{"compound": "hexagonal La₂O₃", "system": "potassium at the lanthanum position (K_{La})", "method": "r2SCAN", "d_min(K–O), q = 0 [angstrom]": 2.41, "magnitude of the K displacement from its lattice site for defect charge 0 [angstrom]": 0.25, "d_min(K–O), q = -2 [angstrom]": 2.54, "magnitude of the K displacement from its lattice site for defect charge -2 [angstrom]": 0.07}
{"compound": "MgAl₂O₄ spinel", "space_group": "Fd3̄m", "system": "potassium at the aluminum position (K_{Al})", "method": "DD-RSH-CAM", "d_min(K–O), q = +2 [angstrom]": 2.26, "magnitude of the K displacement from its lattice site for defect charge +2 [angstrom]": 0.19, "d_min(K–O), q = +1 [angstrom]": 2.25, "magnitude of the K displacement from its lattice site for defect charge +1 [angstrom]": 0.19, "d_min(K–O), q = 0 [angstrom]": 2.26, "magnitude of the K displacement from its lattice site for defect charge 0 [angstrom]": 0.17}
{"compound": "B-Nb₂O₅", "system": "potassium at the niobium position (K_{Nb})", "method": "r2SCAN", "d_min(K–O), q = -1 [angstrom]": 2.39, "magnitude of the K displacement from its lattice site for defect charge -1 [angstrom]": 0.68, "d_min(K–O), q = -2 [angstrom]": 2.39, "magnitude of the K displacement from its lattice site for defect charge -2 [angstrom]": 0.58, "d_min(K–O), q = -4 [angstrom]": 2.35, "magnitude of the K displacement from its lattice site for defect charge -4 [angstrom]": 0.36}